| Formula | Symmetry | Method | Calculated bandgap [eV] | experiment |
|---|---|---|---|---|
| α-GeTe | R3m | MS2 | 0.56 | optical gap 0.5 eV |
| barium iodide | No. 62 | HSE06@PBE | 3.94 | - |